## WS2, sheet, +1% in-plane biaxial strain
PBE results
ionization potential: 5.66 eV

## TiPt2S2Se4, sheet, uniaxial strain of -1% parallel to the shortest primitive vector
PBEsol results
remark: doubtful
ionization potential: 5.40 eV

## HfZrS4, sheet, +0.75% in-plane biaxial strain
PBE results
ionization potential: 6.41 eV

## CaSn3O4, sheet, on the lattice of PbSn3O4
PBE results
remark: doubtful
ionization potential: 5.20 eV

## CdPSe3, sheet, +1% in-plane biaxial strain
LDA results
ionization potential: 5.82 eV

## WMoO6, sheet
LDA results
remark: doubtful
ionization potential: 9.02 eV

## ScBiSb2Te6, sheet
HSE06 results
remark: doubtful
ionization potential: 5.73 eV

## WMoSe3Te, sheet, uniaxial strain of -0.75% parallel to the shortest primitive vector
rev-vdW-DF2 results
remark: doubtful
ionization potential: 5.49 eV